Calculated properties

nickel monoaluminide in Pm-3m, no. 221, Ta impurity, rich limits from the elemental reference phases or the onset of spontaneous vacancy formation, neglecting secondary compound phases / RPBE on r2SCAN geometries (remark: the same calculation in r2SCAN missed its lab check; this route is in doubt) / Q (V_Ni mechanism, equilibrium, Ni-rich, from the most stable site): 6.04 eV / equilibrium activation energy for diffusion by the Al vacancy mechanism, relative to its most stable site (Ni-rich limit): 2.41 eV / equilibrium activation energy for diffusion by the Ni vacancy mechanism, relative to its most stable site (Al-rich limit): 2.92 eV / Q (V_Al mechanism, equilibrium, Al-rich, from the most stable site): 3.45 eV